| crystal | symmetry | system | functional | result |
|---|---|---|---|---|
| CaCu2Sb2O4Se2 | P-1 | As substituting for Se (As_Se), substitution level 1/8 | rVV10 | density of states within about 0.4 eV of the Fermi energy 0.416 states/eV per atom |
| WAl5 | P6322 | Re substituting for Al (site 3 of 3), 1 in 30 | hybrid DFT (HSE06) | density of states within about 0.4 eV of the Fermi energy 0.199 states/eV per atom |
| LaAuIn5 | P4/mmm | - | SG4 | density of states within about 0.4 eV of the Fermi energy 0.454 states/eV per atom |
| MgLa2FeO6 | R-3 | - | BEEF-vdW | density of states within about 0.4 eV of the Fermi energy 0.331 states/eV per atom; spin polarization near the Fermi level -99.85 %; maximum atom-resolved spin moment 1.685 μB |
| K2TiNbO6 | P4mm | - | DFT (r2SCAN) | density of states within about 0.4 eV of the Fermi energy 0.345 states/eV per atom; spin polarization near the Fermi level -64.60 %; maximum atom-resolved spin moment 0.344 μB |
| SnGe3 | R-3m | - | OFR2 | density of states within about 0.4 eV of the Fermi energy 0.063 states/eV per atom |
| Pd6AuSb2 | C2/m | neutral Sb vacancy, 36-atom cell | DFT (PBEsol) | density of states within about 0.4 eV of the Fermi energy 0.495 states/eV per atom |
| Ru4Al3B2 | P4/mmm | neutral vacant Al site (Va_Al) (next to 4 Al, 2 B and 8 Ru), 36-site supercell | r²SCAN+D3(BJ)-ATM | density of states within about 0.4 eV of the Fermi energy 0.373 states/eV per atom |
| Mg2Y3Au2AgIn | Cm | Pd substituting for Au (Pd_Au), substitution level 1/6 | WC | density of states within about 0.4 eV of the Fermi energy 0.678 states/eV per atom |
| Ba2ScZrO6 | Fm-3m | neutral Ba self-interstitial (Ba_i), 30-site supercell | hybrid DFT (HSE06) | density of states within about 0.4 eV of the Fermi energy 0.446 states/eV per atom |
| ZrZnInAl | Pmmm | Au substituting for Zn (Au_Zn), substitution level 1/8 | DFT (PBEsol) | density of states within about 0.4 eV of the Fermi energy 0.285 states/eV per atom |
| Ba2V2O5 | P4/mmm | - | AM05 | density of states within about 0.4 eV of the Fermi energy 0.524 states/eV per atom |
| Sr2ScPd7P3 | I-4m2 | Ba substituting for Sr, 1 in 4 | OFR2 | density of states within about 0.4 eV of the Fermi energy 0.429 states/eV per atom |
| CoPd5As | P4/mmm | neutral Pd-on-As antisite (Pd_As), 28-site supercell | EV93 | density of states within about 0.4 eV of the Fermi energy 0.832 states/eV per atom; total magnetic moment per cell 0.000 μB; maximum atom-resolved spin moment 2.235 μB |
| Nb9Bi2S16 | Cm | closely spaced dopants | optB88-vdW | density of states within about 0.4 eV of the Fermi energy 0.501 states/eV per atom |
| Ti8ZnSb2 | P-1 | neutral Zn-on-Ti antisite (Zn_Ti) (site 1 of 4), 33-site supercell | r²SCAN+SOC | density of states within about 0.4 eV of the Fermi energy 1.002 states/eV per atom |